Calculated properties

PBE run on GeSc2Se2Te2 (P1) (remark: doubtful: it includes the strain energy of another functional's geometry) finished: total energy with respect to the Imm2-ordered phase = 28.91 meV/atom